First-principles data

- Zn2SiGePAs3 in #1: TASK hole effective mass mh* harmonically averaged over directions 0.239 m0
- Zn3CdSTe3 in #38: Stillinger-Weber (force field) Debye temperature from elastic constants 235.3 K
- Ga4BaGe3 in #123: vdW-DF-C09 cell volume per atom 22 Å^3/atom
- Ru2WV3 in #123: DFT (PBEsol) (remark: without LO-TO splitting) highest optical phonon frequency at Γ 297 cm-1
- half-Heusler SnIrNb: PBEsol+DMFT calculated band gap 0.7 eV
- K2Sr2AsPO8 in #38: DD-RSH-CAM+SOC calculated minimum direct band gap 8.503 eV
- Al3Rh2 in #164: DFT (PBEsol) E_f -0.8 eV per atom
- TiHfCN in #160: PBEsol+DMFT calculated band gap 0.0 eV